{"formula": "m-O2Zr", "case": "vacancy-Cl pair (V_Zr–Cl_O), charge -3, on the O site with 3 Zr at 2.05 to 2.16 Å, atom: Zr with 6 O at 2.06 to 2.26 Å and 1 Cl at 2.59 Å, 2.6 Å from the defect", "xc": "HSE06 ΔSCF on r2SCAN geometries", "remark": "such values missed their lab check, which had only other elements", "Zr 3d core-level shift relative to the perfect crystal [eV]": -0.47}
{"formula": "amorphous ZrO2 on amorphous Al2O3", "case": "Zr atom (bonded to 5 O at 2.05 to 2.42 Å; 2.4 Å from the defect's centre; 2.0 Å into the amorphous ZrO2 from the interface) at an O vacancy (charge +1; spin moment 1 μB; 3.1 Å into the amorphous ZrO2 from the interface) in a stack", "xc": "r2SCAN ΔSCF on HSE06 geometries", "remark": "atoms' shifts narrowly missed their lab check; one small model of the interface; the mean of any spin-split line; includes a wider rearrangement of the stack", "Zr 3d core-level shift (CLS) referenced to the same atom in the defect-free cell [eV]": -0.78}